[r²SCAN] NbTl3Br2F6 (#164): heat of formation = -2.37 eV per atom
[r²SCAN] Ni4Fe3 (#71): heat of formation = -0.09 eV per atom
[r²SCAN] Al13Os4 (#12): heat of formation = -0.50 eV per atom
[r²SCAN+U+rVV10] PbMgMnBr6 (P-31c): heat of formation = -1.31 eV per atom
[r²SCAN] BaZn3 (Cmcm): heat of formation = -0.23 eV per atom
[r²SCAN] antiperovskite AlPr3C: heat of formation = -0.25 eV per atom
[r²SCAN] Ag4Se2F (#63): heat of formation = -0.41 eV per atom
[r²SCAN] GaPt2Ba (#166): heat of formation = -0.85 eV per atom
[r²SCAN] Sn3AlIr2Ca2 (#8): heat of formation = -0.67 eV per atom
[r²SCAN] Co3Ge2Si (#1): heat of formation = -0.15 eV per atom
[r²SCAN+U] CuFeAtO6 (P42nm): heat of formation = -0.72 eV per atom
[r²SCAN] K2SO4 (#62): heat of formation = -2.05 eV per atom; vs lab value: formation enthalpy -1438 kJ/mol (orthorhombic)
[r²SCAN+rVV10] UTeCl9 (#2): heat of formation = -1.46 eV per atom
[r²SCAN] RhLaH2 (#123): heat of formation = -0.65 eV per atom
[r²SCAN+rVV10] BaMgS2 (P4/nmm): heat of formation = -2.02 eV per atom
[r²SCAN+rVV10] GaTeSe2 (#1): heat of formation = -0.34 eV per atom